{"compound": "Mo_Ni at the Σ11 (113)[11̄0] symmetric tilt grain boundary in CaF2-type NiSi₂", "system": "solute coverage of one atom per 0.72 nm²", "method": "DFT (PBEsol)", "remark": "not checked against measurements", "E_seg,min (from a substitutional site in bulk NiSi₂, negative if bound) [eV]": -0.72}
{"compound": "Cl substituting for Ni at the metastable form of the coincidence interface of Si-terminated NiSi2(111) with N-terminated TiN(111)", "system": "substituting for Ni 1.7 Å from the interface plane, one solute atom per 0.88 nm², matched at 7:12 surface cells, rotated by 10.9°, TiN strained by -2.8% and -2.8%", "method": "DFT (r2SCAN)", "remark": "not checked against measurements; an idealized interface, with no sites tried inside the TiN; the clean interface may be only metastable", "bulk-to-segregation-site energy difference for the solute, substitutional in bulk NiSi₂ as reference (negative = exothermic segregation) [eV]": -3.76}
{"compound": "atom of antimony in place of silicon at the coincidence boundary between Si-terminated (111) NiSi₂ and Ta-terminated (0001) TaN of the WC structure type", "system": "substitution at the most compressed Si site, coverage one solute per 0.88 nm², 7 and 12 surface cells matched, relative rotation 10.9°, TaN strained -1% and -1%", "method": "DFT (r2SCAN)", "remark": "not checked against measurements; an idealized interface, with no sites tried inside the TaN", "bulk-to-segregation-site energy difference for the solute, substitutional in bulk NiSi₂ as reference (negative = exothermic segregation) [eV]": -0.33}